Simulation summary

We ran TASK on near-interface oxygen vacancy in a-Al$_2$O$_3$/a-InGaZn$_4$O$_7$ (3.0 Å into the amorphous Al2O3 from interface 2, at a site bonded to 3 Al) (remark: one site in one model; one charge is only metastable; includes a wider rearrangement of the stack; not converged with the cell's size; a lower structure may be missing; the same calculation in HSE06 missed its lab check) and found that its (+2/+1) charge transition level above the a-InGaZn$_4$O$_7$ VBM is 2.97 eV and its (+2/0) charge transition level above the a-InGaZn$_4$O$_7$ VBM is 2.39 eV. When near-interface oxygen vacancy in a-HfO$_2$/a-InGaZn$_4$O$_7$ (0.9 Å into the amorphous InGaZn4O7 from interface 2) is calculated with r²SCAN (remark: one site in one model; the glass itself may hold the carrier; the same calculation in HSE06 missed its lab check), the (+1/0) charge transition level above the a-InGaZn$_4$O$_7$ VBM is 0.88 eV.